Calculated properties

compound; system; functional; remark; dissociation energy D_0 [eV]
gas-phase dissociation Se(NMe2)(OH)⁻ → Se(OH)⁻ + NMe2; -; ωB97M-V//ωB97X-D3(BJ); not checked against measurements; 0.71
unimolecular decomposition SiF₃(OH)⁻ → F + SiF₂(OH)⁻ in vacuum; -; ωB97M-V//ωB97X-D3(BJ); "not checked against measurements; the ion is at best metastable"; 4.22
OH⁻ + MoO fragmentation channel of gas-phase MoO(OH)⁻; -; ωB97M-V//ωB97X-D3(BJ); not checked against measurements; 4.32
gas-phase dissociation Ge(OMe)4⁻ → Ge(OMe)3⁻ + OCH3; -; ωB97M-V//ωB97X-D3(BJ); not checked against measurements; 1.20
the gas-phase dissociation ZrI3⁻ → ZrI2⁻ + I; -; ωB97M-V//ωB97X-D3(BJ); "not checked against measurements; includes a large, rough spin-orbit shift; a ground state's spin is unsure"; 3.76
gas-phase dissociation SeCl(NEtMe)⁺ → Se(NEtMe)⁺ + Cl; -; ωB97M-V//ωB97X-D3(BJ); "not checked against measurements; the ion is at best metastable"; 2.14
the gas-phase dissociation AlF2Cl⁺ → AlFCl + F⁺; -; ωB97M-V//ωB97X-D3(BJ); not checked against measurements; 11.86
dissociation of CaI⁺ into Ca and I⁺ in the gas phase; -; ωB97M-V//ωB97X-D3(BJ); not checked against measurements; 7.02
the gas-phase dissociation Zr(NH2)(NMe2)⁻ → Zr(NH2) + NMe2⁻; -; ωB97M-V//ωB97X-D3(BJ); "not checked against measurements; a ground state's spin is unsure"; 3.70
gas-phase dissociation GaEt⁺ → Ga + C2H5⁺; -; ωB97M-V//ωB97X-D3(BJ); not checked against measurements; 3.01
gas-phase dissociation TeH(OMe)⁺ → Te(OMe) + H⁺; -; ωB97M-V//ωB97X-D3(BJ); not checked against measurements; 7.71
gas-phase bond cleavage in GeH₂Cl₂⁻ yielding GeH₂Cl + Cl⁻; -; ωB97M-V//ωB97X-D3(BJ); not checked against measurements; 1.46
gas-phase dissociation Mo(MeCp)(CO)⁻ → Mo(MeCp)⁻ + CO; -; ωB97M-V//ωB97X-D3(BJ); "not checked against measurements; a ground state's spin is unsure"; 1.84
gas-phase fragmentation reaction [Mo(C₄H₆)(CO)₃]⁺ → [CO]⁺ + Mo(C₄H₆)(CO)₂; ligand: butadiene; ωB97M-V//ωB97X-D3(BJ); not checked against measurements; 8.76
unimolecular gas-phase decomposition of the rearranged Rh(O)H₂ monocation to Rh(O)H⁺ + H; -; ωB97M-V//ωB97X-D3(BJ); not checked against measurements; 3.05
gas-phase dissociation Se(OMe)2⁺ → Se(OMe) + OCH3⁺ (rearranged); -; ωB97M-V//ωB97X-D3(BJ); not checked against measurements; 1.31
the gas-phase dissociation NbO2F⁻ → NbOF⁻ + O; -; ωB97M-V//ωB97X-D3(BJ); "not checked against measurements; a ground state's spin is unsure"; 7.56
the gas-phase dissociation GeF(NH2)3⁺ → GeF(NH2)2⁺ + NH2; -; ωB97M-V//ωB97X-D3(BJ); not checked against measurements; 1.68
gas-phase dissociation AlEt2Cl⁺ → AlEtCl⁺ + C2H5; -; ωB97M-V//ωB97X-D3(BJ); not checked against measurements; 1.28
gas-phase dissociation SiH2(NsBu2)⁺ → SiH2⁺ + NsBu2; -; ωB97M-V//ωB97X-D3(BJ); not checked against measurements; 5.96
gas-phase dissociation MoCl2(NCMe)2⁻ → MoCl2(NCMe)⁻ + MeCN; NCMe: acetonitrile; ωB97M-V//ωB97X-D3(BJ); "not checked against measurements; far from the other functionals; a ground state's spin is unsure; the ion is at best metastable"; -0.88
the gas-phase dissociation AlEt2⁻ → AlEt + C2H5⁻; -; ωB97M-V//ωB97X-D3(BJ); not checked against measurements; 2.82
dissociation of RhF⁺ into Rh and F⁺ in the gas phase; -; ωB97M-V//ωB97X-D3(BJ); "not checked against measurements; unsure, as CCSD(T) disagrees; a ground state's spin is unsure; an atom's spin-orbit lowering may be too small"; 12.49
the gas-phase dissociation Bi(NMe2)3⁻ → Bi(NMe2)2 + NMe2⁻; -; ωB97M-V//ωB97X-D3(BJ); not checked against measurements; 1.61
gas-phase bond cleavage in RhCl₂Br⁻ yielding RhCl₂ + Br⁻; -; ωB97M-V//ωB97X-D3(BJ); "not checked against measurements; a ground state's spin is unsure"; 2.41
gas-phase bond cleavage in NbOF₂⁻ yielding NbOF + F⁻; -; ωB97M-V//ωB97X-D3(BJ); not checked against measurements; 4.62
gas-phase dissociation ScCl2(NHMe)⁻ → ScCl2 + NHMe⁻; -; ωB97M-V//ωB97X-D3(BJ); "not checked against measurements; unsure, as CCSD(T) disagrees"; 4.76
gas-phase fragmentation reaction [Pd(CO)₃]⁺ → [CO]⁺ + Pd(CO)₂; -; ωB97M-V//ωB97X-D3(BJ); not checked against measurements; 6.71
SH⁻ + Ta(SH)₃ fragmentation channel of gas-phase Ta(SH)₄⁻; -; ωB97M-V//ωB97X-D3(BJ); "not checked against measurements; a ground state's spin is unsure; spin-contaminated"; 2.89
gas-phase dissociation CH2SiMe3⁺ (rearranged) → SiMe3⁺ + CH2; parent molecule: trimethylsilylmethyl radical; ωB97M-V//ωB97X-D3(BJ); not checked against measurements; 4.13
gas-phase dissociation GeMe(NH2)2⁺ → GeMe(NH2)⁺ + NH2; -; ωB97M-V//ωB97X-D3(BJ); not checked against measurements; 4.14
fragmentation [PI]⁺ → [P]⁺ + I (gas phase); -; ωB97M-V//ωB97X-D3(BJ); not checked against measurements; 3.81